Relaxed structures from a DFT study of interstitial Li at the P core of the 30° Shockley partial in GaP (F-43m)

They can include metastable forms and reference structures, such as a clean host or a free molecule. Learned potentials proposed many of the starting structures, and made any amorphous part.

The defect in the dipole's cell (Ga288LiP288, charge +1), relaxed in r2SCAN:
577
Lattice="20.6184 -18.908 0.9328 19.5518 18.908 -0.8187 0 0 15.4207" pbc="T T T"
P 12.018 9.05 -0.346
Ga 27.622 9.825 -0.276
P 16.538 5.898 -0.177
Ga 25.442 6.668 -0.198
P 18.742 9.033 -0.157
P 25.412 9.027 -0.201
Ga 14.265 9.828 -0.225
Ga 20.97 9.813 -0.152
P 14.288 12.191 -0.199
Ga 16.608 3.543 -0.115
Ga 23.29 3.528 -0.093
P 23.224 5.886 -0.146
Ga 18.772 6.675 -0.145
P 20.969 12.174 -0.117
Ga 16.53 12.971 -0.127
Ga 23.189 12.954 -0.145
P 23.21 15.316 -0.071
Ga 14.632 0.398 0.047
Ga 21.183 0.383 0.042
P 16.593 15.331 -0.043
Ga 18.832 16.132 -0.017
P 12.475 -0.441 0.135
Ga 25.828 -2.747 0.228
Ga 12.495 -2.811 0.275
Ga 10.316 -6.064 0.449
P 30.427 -3.448 0.387
Ga 30.409 -5.832 0.478
P 10.348 -3.746 0.453
P 8.07 -6.74 0.571
Ga 5.861 -2.802 0.688
Ga 32.695 -2.701 0.825
P 5.897 -0.417 0.815
Ga 3.748 0.423 0.929
P 39.644 -0.408 1.062
Ga 37.438 0.396 1.119
P 32.869 -0.356 1.228
P 4.052 2.771 1.158
Ga 6.308 3.551 1.19
P 6.386 5.906 1.322
Ga 33.164 3.602 1.44
P 33.2 5.952 1.476
Ga 8.636 6.681 1.483
P 9.22 -0.605 1.612
P 11.003 2.701 1.6
P 30.954 2.885 1.607
Ga 28.76 6.726 1.609
P 28.744 9.073 1.631
Ga 10.897 9.867 1.555
Ga 13.232 3.541 1.72
P 13.169 5.899 1.653
P 26.561 5.899 1.722
Ga 15.411 6.683 1.735
P 15.39 9.043 1.716
Ga 24.302 9.807 1.735
P 17.728 2.746 1.836
P 24.407 2.745 1.837
Ga 19.954 3.53 1.847
Ga 26.617 3.536 1.775
P 19.887 5.888 1.791
Ga 22.112 6.669 1.782
P 22.081 9.028 1.772
Ga 17.627 9.822 1.768
P 17.639 12.183 1.803
P 24.295 12.167 1.765
Ga 19.869 12.967 1.821
P 28.888 -0.392 1.881
Ga 24.537 0.386 1.935
P 19.918 15.33 1.903
Ga 22.142 16.126 1.885
P 15.656 -0.402 2.026
P 22.324 -0.405 1.97
Ga 11.311 0.376 1.986
Ga 17.868 0.392 1.987
P 18.01 -16.143 2.12
Ga 20.229 -15.342 2.089
P 20.234 -3.544 2.105
Ga 15.782 -2.762 2.13
Ga 22.459 -2.761 2.107
P 20.294 -12.982 2.164
Ga 15.862 -12.183 2.221
Ga 22.522 -12.193 2.173
P 15.867 -9.826 2.244
P 22.548 -9.833 2.201
Ga 18.087 -9.044 2.202
Ga 24.783 -9.05 2.244
P 18.067 -6.686 2.185
P 24.778 -6.689 2.218
Ga 20.29 -5.903 2.17
P 13.575 -3.563 2.219
P 26.974 -3.536 2.197
Ga 29.206 -2.709 2.237
Ga 30.941 0.627 2.24
Ga 13.614 -5.925 2.261
Ga 27.014 -5.895 2.287
Ga 9.193 -2.898 2.305
P 29.279 -9.854 2.387
Ga 11.419 -9.079 2.37
P 11.405 -6.726 2.397
P 31.535 -6.664 2.441
Ga 6.957 -5.967 2.511
P 6.977 -3.61 2.562
Ga 7.209 0.378 2.6
Ga 33.788 -5.908 2.651
P 33.84 -3.548 2.734
Ga 36.104 -2.777 2.826
P 2.732 -0.41 2.864
Ga 0.531 0.403 2.92
P 36.34 -0.418 3.028
Ga 34.145 0.362 3.125
P 7.518 2.72 3.139
P 34.249 2.753 3.325
Ga 9.818 3.527 3.412
Ga 32.097 6.719 3.424
Ga 29.887 3.694 3.546
P 9.781 5.881 3.452
P 29.859 6.018 3.538
P 12.021 9.055 3.511
Ga 12.032 6.683 3.554
Ga 14.266 9.835 3.631
Ga 27.633 9.829 3.576
P 14.358 2.739 3.69
P 27.728 2.755 3.695
Ga 16.601 3.532 3.745
P 16.532 5.89 3.679
P 23.231 5.889 3.707
Ga 18.768 6.673 3.711
Ga 25.449 6.678 3.654
P 18.743 9.033 3.697
P 25.418 9.037 3.652
Ga 20.973 9.816 3.704
P 14.281 12.199 3.659
P 20.981 12.18 3.737
Ga 16.524 12.972 3.733
Ga 23.205 12.964 3.71
Ga 27.803 0.372 3.825
P 21.077 2.743 3.784
Ga 23.293 3.529 3.759
P 16.576 15.333 3.823
P 23.257 15.334 3.781
Ga 18.813 16.13 3.843
P 19.005 -0.403 3.907
P 25.606 -0.406 3.902
Ga 14.492 0.39 3.924
Ga 21.214 0.386 3.889
P 21.329 -16.138 4.011
Ga 23.559 -15.332 4.02
Ga 19.117 -2.76 4.024
P 12.244 -0.422 4.027
Ga 16.902 -15.348 4.065
P 16.961 -12.984 4.132
P 23.637 -12.976 4.105
Ga 19.18 -12.194 4.1
P 19.198 -9.832 4.127
Ga 21.424 -9.047 4.125
P 21.41 -6.688 4.107
Ga 16.954 -5.908 4.115
Ga 23.642 -5.908 4.131
P 16.903 -3.549 4.054
P 23.588 -3.55 4.058
Ga 12.445 -2.782 4.135
Ga 25.818 -2.756 4.091
Ga 25.876 -12.193 4.168
P 25.915 -9.83 4.186
Ga 14.759 -9.053 4.183
P 14.739 -6.697 4.174
P 28.172 -6.665 4.241
P 30.442 -3.444 4.237
P 12.546 -9.845 4.266
Ga 28.158 -9.04 4.291
Ga 10.262 -5.91 4.313
Ga 30.414 -5.831 4.332
P 10.224 -3.512 4.323
P 8.062 -6.721 4.426
Ga 5.935 -2.802 4.537
P 6.189 -0.421 4.636
Ga 32.732 -2.732 4.668
Ga 31.01 0.623 4.722
Ga 3.929 0.401 4.752
P 39.58 -0.409 4.934
Ga 37.378 0.399 5.002
P 4.079 2.762 4.999
P 33.061 -0.413 5.072
Li 8.705 1.542 5.123
Ga 6.315 3.555 5.064
P 6.394 5.909 5.164
Ga 33.186 3.608 5.276
P 33.208 5.956 5.332
P 30.989 2.869 5.424
Ga 8.641 6.675 5.352
Ga 10.897 9.867 5.413
P 10.953 2.683 5.5
P 13.152 5.881 5.516
Ga 28.755 6.733 5.489
P 28.742 9.079 5.494
Ga 13.242 3.521 5.592
Ga 26.608 3.541 5.611
P 19.889 5.887 5.644
P 26.556 5.903 5.577
Ga 15.403 6.672 5.592
Ga 22.114 6.667 5.634
P 15.385 9.034 5.569
P 22.08 9.026 5.627
Ga 17.624 9.816 5.622
Ga 24.3 9.802 5.591
P 24.289 12.16 5.626
P 29.066 -0.342 5.726
P 17.733 2.746 5.689
P 24.4 2.745 5.694
Ga 19.958 3.53 5.701
P 17.64 12.177 5.654
Ga 19.87 12.966 5.672
P 19.923 15.329 5.747
Ga 22.148 16.13 5.725
P 15.675 -0.407 5.827
P 22.302 -0.407 5.842
Ga 17.883 0.391 5.81
Ga 24.505 0.386 5.815
Ga 20.219 -15.34 5.948
P 17.997 -16.141 5.98
P 20.289 -12.98 6.021
Ga 22.516 -12.186 6.032
P 18.065 -6.685 6.046
Ga 20.289 -5.904 6.029
P 13.579 -3.569 6.042
P 20.231 -3.546 5.966
P 26.996 -3.518 6.049
Ga 15.785 -2.767 5.97
Ga 22.454 -2.763 5.967
Ga 11.237 0.343 6.047
Ga 15.868 -12.18 6.075
P 15.869 -9.824 6.104
P 22.549 -9.827 6.057
Ga 18.088 -9.044 6.06
Ga 24.785 -9.043 6.102
P 24.785 -6.681 6.073
Ga 13.618 -5.93 6.102
Ga 27.024 -5.883 6.141
Ga 29.235 -2.677 6.086
P 29.282 -9.858 6.244
Ga 11.419 -9.082 6.193
P 11.408 -6.731 6.19
P 31.532 -6.663 6.299
Ga 6.95 -5.98 6.379
Ga 9.158 -2.899 6.369
Ga 33.783 -5.906 6.517
P 6.949 -3.627 6.459
P 33.827 -3.544 6.613
Ga 36.088 -2.766 6.693
P 2.766 -0.403 6.654
Ga 0.557 0.404 6.726
Ga 6.995 0.351 6.763
P 36.269 -0.402 6.925
Ga 34.058 0.42 7.047
P 7.439 2.723 7.022
P 9.143 -0.595 7.055
P 34.236 2.785 7.192
P 9.764 5.852 7.316
Ga 32.089 6.725 7.277
Ga 9.772 3.478 7.371
Ga 29.894 3.59 7.381
P 29.874 5.949 7.384
Ga 12.015 6.671 7.419
P 12.016 9.046 7.365
Ga 27.622 9.824 7.434
P 27.71 2.772 7.54
P 16.536 5.897 7.535
Ga 25.442 6.668 7.513
P 25.412 9.027 7.509
Ga 14.264 9.825 7.487
P 14.287 12.19 7.512
Ga 27.88 0.419 7.618
P 14.378 2.741 7.557
P 21.072 2.741 7.642
Ga 16.609 3.542 7.598
Ga 23.29 3.527 7.617
P 23.224 5.886 7.564
Ga 18.771 6.674 7.566
P 18.741 9.032 7.554
Ga 20.969 9.811 7.559
P 20.966 12.171 7.594
Ga 23.186 12.948 7.567
Ga 16.529 12.97 7.584
P 23.201 15.309 7.641
P 25.666 -0.394 7.728
P 16.592 15.331 7.668
Ga 18.831 16.131 7.694
P 18.967 -0.401 7.771
Ga 14.638 0.395 7.76
Ga 21.183 0.383 7.753
P 21.339 -16.139 7.857
Ga 16.902 -15.344 7.928
Ga 23.571 -15.336 7.868
P 16.886 -3.544 7.912
P 23.597 -3.544 7.911
Ga 19.104 -2.758 7.88
Ga 25.829 -2.747 7.938
P 12.479 -0.45 7.869
P 16.961 -12.981 7.991
P 23.641 -12.979 7.952
Ga 19.181 -12.193 7.958
Ga 25.88 -12.201 8.02
P 19.201 -9.832 7.983
P 25.916 -9.836 8.04
Ga 14.748 -9.051 8.04
Ga 21.427 -9.046 7.982
P 14.724 -6.691 8.032
P 21.416 -6.686 7.962
Ga 16.943 -5.905 7.972
Ga 23.647 -5.903 7.985
Ga 12.497 -2.823 7.987
P 12.527 -9.825 8.122
Ga 28.158 -9.044 8.147
P 28.169 -6.668 8.097
P 30.427 -3.449 8.097
Ga 10.315 -6.063 8.16
Ga 30.409 -5.833 8.19
P 10.344 -3.743 8.165
P 8.07 -6.74 8.281
Ga 5.854 -2.825 8.408
Ga 32.695 -2.701 8.536
P 5.872 -0.445 8.6
Ga 3.732 0.425 8.651
P 39.644 -0.408 8.772
Ga 37.438 0.396 8.828
P 32.87 -0.356 8.938
P 4.053 2.772 8.867
Ga 6.31 3.553 8.964
P 6.385 5.909 9.028
Ga 33.165 3.602 9.151
P 33.2 5.952 9.186
Ga 8.639 6.669 9.214
P 9.21 -0.592 9.324
P 10.991 2.699 9.342
P 30.954 2.885 9.318
Ga 28.76 6.726 9.319
P 28.744 9.073 9.341
Ga 10.896 9.863 9.268
Ga 13.222 3.539 9.444
P 13.165 5.896 9.369
P 26.561 5.899 9.432
Ga 15.407 6.681 9.448
P 15.388 9.041 9.427
Ga 24.302 9.806 9.446
P 17.726 2.746 9.549
P 24.407 2.745 9.548
Ga 26.617 3.537 9.485
P 19.887 5.887 9.501
Ga 22.112 6.668 9.492
P 22.08 9.027 9.483
Ga 17.625 9.82 9.479
P 17.637 12.181 9.514
P 24.295 12.165 9.476
Ga 19.867 12.966 9.532
P 28.888 -0.392 9.591
Ga 24.537 0.386 9.645
Ga 19.953 3.529 9.558
P 19.915 15.328 9.614
Ga 22.138 16.125 9.599
P 15.652 -0.401 9.742
P 22.324 -0.405 9.681
Ga 11.303 0.376 9.712
Ga 17.866 0.392 9.699
P 18.011 -16.143 9.831
Ga 20.23 -15.343 9.801
P 20.234 -3.545 9.815
Ga 15.781 -2.761 9.841
Ga 22.459 -2.761 9.818
P 20.294 -12.983 9.875
Ga 15.862 -12.183 9.931
Ga 22.522 -12.194 9.887
P 22.548 -9.833 9.912
Ga 18.087 -9.045 9.913
P 18.067 -6.686 9.896
P 24.778 -6.689 9.929
Ga 20.29 -5.903 9.881
P 13.575 -3.563 9.933
P 26.974 -3.536 9.907
Ga 29.206 -2.709 9.948
P 15.867 -9.826 9.955
Ga 24.782 -9.05 9.956
Ga 13.613 -5.926 9.973
Ga 27.014 -5.895 9.998
Ga 9.188 -2.891 10.015
Ga 30.941 0.627 9.95
P 29.28 -9.862 10.1
Ga 11.418 -9.078 10.08
P 11.404 -6.725 10.108
P 31.534 -6.666 10.152
Ga 6.958 -5.972 10.225
P 6.977 -3.618 10.28
Ga 33.787 -5.91 10.362
P 33.839 -3.549 10.445
Ga 7.219 0.392 10.367
Ga 36.104 -2.778 10.537
P 2.721 -0.411 10.583
Ga 0.524 0.403 10.633
P 36.339 -0.419 10.738
Ga 34.145 0.362 10.835
P 7.501 2.711 10.853
P 34.249 2.753 11.036
Ga 32.097 6.72 11.134
Ga 9.781 3.455 11.191
P 9.776 5.841 11.169
P 29.859 6.018 11.248
P 12.017 9.046 11.222
Ga 29.887 3.694 11.257
Ga 12.017 6.671 11.271
Ga 14.261 9.83 11.343
Ga 27.634 9.827 11.287
P 14.354 2.743 11.41
P 27.728 2.755 11.406
P 16.531 5.89 11.39
P 23.231 5.889 11.417
Ga 18.766 6.672 11.422
Ga 25.449 6.678 11.365
P 18.743 9.032 11.408
P 25.418 9.037 11.363
Ga 20.972 9.815 11.414
P 14.279 12.196 11.37
P 20.98 12.179 11.447
Ga 16.522 12.971 11.444
Ga 23.204 12.964 11.421
Ga 27.803 0.372 11.535
P 21.077 2.743 11.494
Ga 16.594 3.531 11.457
Ga 23.293 3.529 11.47
P 16.574 15.331 11.533
P 23.255 15.331 11.492
P 19.005 -0.403 11.618
P 25.606 -0.406 11.612
Ga 14.478 0.393 11.639
Ga 21.213 0.386 11.599
Ga 18.811 16.129 11.554
P 21.33 -16.138 11.722
Ga 23.564 -15.337 11.738
Ga 19.116 -2.76 11.734
P 12.232 -0.418 11.749
Ga 16.902 -15.349 11.776
P 16.961 -12.984 11.843
P 23.638 -12.979 11.816
Ga 19.181 -12.194 11.81
P 19.198 -9.833 11.837
Ga 21.424 -9.048 11.836
P 21.41 -6.688 11.817
Ga 16.954 -5.908 11.825
Ga 23.642 -5.908 11.842
P 23.588 -3.55 11.768
P 16.902 -3.549 11.765
Ga 12.441 -2.775 11.847
Ga 25.818 -2.755 11.801
Ga 25.878 -12.196 11.882
P 25.916 -9.832 11.896
Ga 14.758 -9.053 11.894
P 14.738 -6.697 11.885
P 30.442 -3.445 11.947
P 12.546 -9.844 11.976
Ga 28.159 -9.041 12.001
P 28.172 -6.665 11.951
Ga 10.26 -5.905 12.023
Ga 30.414 -5.831 12.042
P 10.221 -3.509 12.034
P 8.063 -6.724 12.138
Ga 5.932 -2.798 12.251
Ga 32.732 -2.733 12.378
P 6.183 -0.427 12.354
Ga 31.01 0.623 12.432
Ga 3.935 0.397 12.465
P 39.575 -0.409 12.646
Ga 37.375 0.399 12.713
P 4.088 2.76 12.713
P 33.061 -0.413 12.783
Ga 6.339 3.538 12.774
P 6.394 5.902 12.873
Ga 33.185 3.608 12.986
P 33.208 5.956 13.042
P 30.989 2.869 13.135
Ga 8.642 6.672 13.055
Ga 10.896 9.867 13.121
P 10.946 2.675 13.209
P 13.154 5.879 13.226
Ga 28.755 6.733 13.2
P 28.742 9.078 13.205
Ga 13.199 3.513 13.303
Ga 26.608 3.541 13.321
P 26.556 5.903 13.287
Ga 15.399 6.672 13.302
Ga 22.114 6.667 13.345
P 15.385 9.034 13.279
P 22.08 9.026 13.337
Ga 17.624 9.816 13.332
Ga 24.301 9.803 13.301
P 24.289 12.16 13.336
P 29.066 -0.342 13.437
P 17.733 2.747 13.398
P 24.4 2.745 13.404
Ga 19.958 3.53 13.41
P 19.889 5.887 13.354
P 17.64 12.178 13.365
Ga 19.87 12.966 13.382
Ga 22.148 16.132 13.435
P 15.673 -0.405 13.536
Ga 17.88 0.392 13.519
Ga 24.505 0.386 13.525
P 19.924 15.329 13.458
P 22.302 -0.407 13.551
P 17.997 -16.141 13.69
Ga 20.22 -15.34 13.659
P 20.29 -12.98 13.731
Ga 22.518 -12.187 13.742
Ga 20.289 -5.904 13.739
P 20.231 -3.546 13.676
Ga 15.782 -2.764 13.68
Ga 22.454 -2.763 13.677
Ga 15.868 -12.18 13.786
P 15.869 -9.824 13.814
P 22.549 -9.828 13.767
Ga 18.088 -9.044 13.77
Ga 24.785 -9.045 13.812
P 18.065 -6.685 13.756
P 24.786 -6.682 13.784
Ga 13.617 -5.928 13.812
P 13.576 -3.567 13.752
P 26.996 -3.518 13.759
Ga 29.235 -2.677 13.796
Ga 11.176 0.366 13.751
Ga 11.419 -9.081 13.903
P 11.407 -6.73 13.899
Ga 27.024 -5.883 13.851
P 29.282 -9.86 13.953
P 31.532 -6.663 14.008
Ga 6.951 -5.979 14.089
Ga 9.158 -2.891 14.084
Ga 33.783 -5.907 14.227
P 6.952 -3.628 14.168
P 33.827 -3.544 14.324
Ga 36.087 -2.766 14.404
P 2.762 -0.403 14.363
Ga 0.556 0.403 14.436
Ga 7.085 0.407 14.395
P 36.268 -0.403 14.637
P 7.466 2.736 14.721
P 9.158 -0.596 14.77
Ga 34.057 0.421 14.758
P 34.236 2.785 14.902
Ga 9.758 3.478 15.042
P 9.769 5.855 15.022
Ga 32.089 6.725 14.988
Ga 29.894 3.59 15.092
P 29.874 5.949 15.095
Ga 12.015 6.676 15.122
Ga 27.88 0.419 15.328
P 14.381 2.743 15.257
P 27.71 2.772 15.251
P 25.666 -0.394 15.438
P 21.072 2.741 15.352
P 18.967 -0.401 15.48
P 21.339 -16.139 15.568
Ga 16.901 -15.344 15.638
Ga 23.573 -15.339 15.574
P 16.885 -3.544 15.621
P 23.597 -3.544 15.621
Ga 19.103 -2.758 15.59
P 16.961 -12.981 15.701
P 23.642 -12.981 15.663
Ga 19.181 -12.193 15.668
Ga 25.884 -12.206 15.727
P 19.201 -9.832 15.693
Ga 14.748 -9.05 15.75
Ga 21.427 -9.046 15.692
P 14.724 -6.691 15.742
P 21.416 -6.686 15.672
Ga 16.943 -5.905 15.682
Ga 23.647 -5.903 15.695
P 12.527 -9.825 15.832
P 25.917 -9.839 15.751
P 28.168 -6.667 15.806
Ga 28.157 -9.042 15.852
